First-principles data

Compound	System	Functional	Remark	Result
m-HfO2 (111) slab in vacuum (P21/c, 5 cation layers)	in-plane lattice constants optimized, areas taken before relaxation, unpassivated	r2SCAN+rVV10	not checked against measurements	surface energy σ (mean of both faces) 1.7 J/m²; ΔE vs. bulk monoclinic (P21/c) 505.5 meV per cation; absolute vacuum-level difference between the two surfaces 0.00 eV
free-standing Hf0.5Zr0.5O2 slab (parent phase: tetragonal P42/nmc, orientation: (101), cation layers: 5)	+3% equibiaxial strain, adsorbate-free, plane-by-plane Hf/Zr alternation, hkl relative to a 3.6 × 3.6 × 5.2 Å cell	one-shot HSE06 on r2SCAN+rVV10 orbitals and geometries	not checked against measurements; it may have no barrier to the lower form; only metastable	surface energy σ (mean of both faces, relative to the equally strained crystal) 1.3 J/m²; energy with respect to strain-free monoclinic bulk (P21/c) 540.7 meV per cation